Simulation summary

Compound; Space group; Case; Theory; Remark; Result
Mg4HgAl2Te8; #119; -; r2SCAN+rVV10; -; "m*e along the lightest axis 0.16 m_0; effective electron mass mn* in the direction of largest mass 0.19 m_0; energy separation to the next conduction band at the CBM 0.73 eV; smallest splitting between the lowest and next conduction bands near the conduction band minimum 0.69 eV; energy separation between the CBM and the opposite-spin conduction band edge 0.00 eV; minimum eigenvalue of the hole effective-mass tensor 1.76 m_0"
P42/mnm SnO2(101) on P42/mnm ZnF2(101), fit 3; -; -; r2SCAN+rVV10; -; "ideal work of separation 2.52 J/m²; shortest nearest-neighbor distance across the interface 1.97 Å; interfacial dipole energy 0.180 eV"
TiO2 (110) (P42/mnm) deposited on MoO3 (100) (Pnma); -; -; r2SCAN+rVV10; -; "ideal work of separation 0.203 J/m²; shortest nearest-neighbor distance across the interface 2.62 Å; interfacial dipole energy 0.0109 eV"
Si (110) (Fd-3m)/Bi2SiO5 (100) (Cmc21) interface, lattice match 4; -; -; r2SCAN+rVV10 with HSE06 band edges; -; "valence band offset (Si relative to Bi2SiO5) 2.21 eV; conduction band offset (Si relative to Bi2SiO5) -0.410 eV"
CaF2 (111) (Fm-3m) deposited on TiS3 (10-1) (P21/m); -; -; r2SCAN+rVV10; -; "ideal work of separation 0.338 J/m²; shortest nearest-neighbor distance across the interface 2.14 Å; interfacial dipole energy -0.531 eV"
Hf5Ti2CuAl; Cmmm; -; r²SCAN; -; net magnetic moment μ 0.00 μ_B/atom
NaCl (100) (Fm-3m)/AgI (110) (F-43m) interface; -; -; r2SCAN+rVV10 with HSE06 band edges; -; "valence band offset (NaCl relative to AgI) -1.13 eV; conduction band offset (NaCl relative to AgI) 3.27 eV"
bilayer AlOCl; -; -; r2SCAN+rVV10; this method failed a lab check: normal stiffness; normal stiffness Kn 47.6 GPa/nm
Im-3m Fe(110) on Fm-3m BaF2(110); -; -; r2SCAN+rVV10; -; "shortest nearest-neighbor distance across the interface 2.14 Å; interfacial dipole energy 3.00 eV"
Fd-3m LaPt2(111) on R-3m B6O(0001); -; -; r2SCAN+rVV10 with HSE06 band edges; this method failed a lab check: a barrier's change between two metals on one substrate; "Schottky barrier Φn 0.525 eV; Schottky barrier Φp 2.28 eV"
Hf5ZnB8; #47; -; r2SCAN+rVV10; -; "DFT (r2SCAN+rVV10) work of adhesion to the copper (111) surface 3.43 J/m²; r2SCAN+rVV10 wetting ratio with Cu(111) 0.92"
Yb3Si5 on SiGe(001); -; -; r²SCAN; -; interfacial energy γ 0.573 J/m²
SrZnF4 (112) (I41/a) deposited on YNbO4 (010) (C2/c); -; -; r2SCAN+rVV10; -; "ideal work of separation 1.49 J/m²; shortest nearest-neighbor distance across the interface 1.93 Å; interfacial dipole energy 0.00506 eV"
NdCd (100) (Pm-3m) deposited on GaN (11-20) (P63mc); -; -; r2SCAN+rVV10; -; "shortest nearest-neighbor distance across the interface 2.27 Å; interfacial dipole energy -1.91 eV"
YTaN2; #194; -; r2SCAN+rVV10; -; volume per atom 12.0 Å³/atom
ZnTe (111)B (F-43m)/B (10-11) (R-3m) interface; -; -; r2SCAN+rVV10 with HSE06 band edges; -; "valence band offset (ZnTe relative to B) -0.298 eV; conduction band offset (ZnTe relative to B) -0.317 eV"
CsF (100) (Fm-3m)/SrZrO3 (100) (Pm-3m) interface; -; -; r2SCAN+rVV10 with HSE06 band edges; -; "valence band offset (CsF relative to SrZrO3) -2.51 eV; conduction band offset (CsF relative to SrZrO3) -0.0175 eV"
ZrO2 (100) (P42/nmc)/Cu2SiS3 (010) (Cc) interface; -; -; r2SCAN+rVV10 with HSE06 band edges; -; "valence band offset (ZrO2 relative to Cu2SiS3) -3.48 eV; conduction band offset (ZrO2 relative to Cu2SiS3) -0.296 eV"
In2BrCl; #38; -; HSE06; -; "m*_DOS,h (HSE06) 0.42 m_0; valence band complexity factor Nv*K* from HSE06 1.6; smallest eigenvalue of the HSE06 hole effective mass tensor 0.17 m_0; HSE06 hole effective mass along the heaviest direction 1.21 m_0; smallest HSE06-calculated vertical energy distance from the hole band to the next band near the VB edge 1.85 eV; assured valence-band Fermi surface complexity factor Nv*K* from HSE06 1.6"
MnFe; #51; -; r²SCAN; -; E_f 0.14 eV atom⁻¹
(121) Ti3P surface; #86; -; r²SCAN; -; specific surface energy 2.18 J/m²
Be (10-10) (P63/mmc) deposited on W5Si3 (110) (I4/mcm); -; -; r2SCAN+rVV10; -; "ideal work of separation 3.85 J/m²; shortest nearest-neighbor distance across the interface 2.20 Å; Φ(Be) − Φ(W5Si3) -0.122 eV"
Pb2ZrTiO6 (110) (I4mm) [perovskite (100)]/BaSnO3 (100) (Pm-3m) interface; -; -; r2SCAN+rVV10 with HSE06 band edges; -; valence band offset (Pb2ZrTiO6 relative to BaSnO3) 0.912 eV
NiSe2 in bilayer form; -; -; r2SCAN+rVV10; -; "normal stiffness Kn 113 GPa/nm; shear stiffness 26.9 GPa/nm; vdW gap between facing atomic planes 2.55 Å"
InGaO3 (0001) (P63/mmc) deposited on SrP (10-10) (P-62m); -; -; r2SCAN+rVV10; -; "ideal work of separation 1.60 J/m²; shortest nearest-neighbor distance across the interface 2.29 Å; interfacial dipole energy 1.34 eV"
Ta4NiP; Pmc21; -; r²SCAN; -; net magnetic moment μ 0.00 μ_B/atom
Im-3m V(110) on Im-3 IrSb3(110); -; -; r2SCAN+rVV10; -; shortest nearest-neighbor distance across the interface 2.35 Å
In0.625Ga0.375As0.6875P0.3125–InAsP (50% P) heterointerface, strained to InP (001); -; -; HSE06 with spin–orbit coupling; -; "conduction band offset (InAs0.5P0.5 relative to In0.625Ga0.375As0.6875P0.3125) -0.00712 eV; valence band offset (In0.625Ga0.375As0.6875P0.3125 relative to InAs0.5P0.5) 0.0316 eV; theoretical band gap of In0.625Ga0.375As0.6875P0.3125 0.810 eV; theoretical band gap of InAs0.5P0.5 0.834 eV"
P4/nmm BiOI(001) on C2/m Al2O3(100); -; -; r2SCAN+rVV10; -; "ideal work of separation 0.286 J/m²; shortest nearest-neighbor distance across the interface 3.33 Å; interfacial dipole energy -0.0706 eV"
(10-11) Ni3InSn surface; #166; spin polarization neglected; r²SCAN; -; work function φ 4.38 eV
InGaSb (12.5% In)–AlAsSb (68.75% Sb) heterointerface, strained to In0.8125Ga0.1875As (001); -; -; HSE06 with spin–orbit coupling; -; "conduction band offset (AlAs0.3125Sb0.6875 relative to In0.125Ga0.875Sb) 0.265 eV; valence band offset (In0.125Ga0.875Sb relative to AlAs0.3125Sb0.6875) 0.723 eV; theoretical band gap of In0.125Ga0.875Sb 0.508 eV; theoretical band gap of AlAs0.3125Sb0.6875 1.50 eV"
monolayer PtSe2 on NbSe2; -; -; r2SCAN+rVV10; -; "unrelaxed work of separation W_sep 0.303 J/m²; vertical distance between the monolayer and the surface 3.27 Å; WF of the contact 5.77 eV; VL shift on addition of the two-dimensional layer -0.334 eV"